{"formula": "RuO₄ adsorbate on Al-terminated RuAl(100) bearing 16.7 H atoms nm⁻²", "case": "surface cell area 1.07 nm²", "xc": "rev-vdW-DF2", "remark": "the surface itself rearranges; the layer rearranges into a higher form than its reference, and a lower one may exist", "shortest adsorbate-to-substrate Ru–Al bond distance [Å]": 2.39, "shortest bond from adsorbate Ru to surface Ru [Å]": 2.94, "shortest adsorbate-to-substrate O–Al bond distance [Å]": 1.82, "largest Ru-O bond length inside the adsorbate [Å]": 2.12}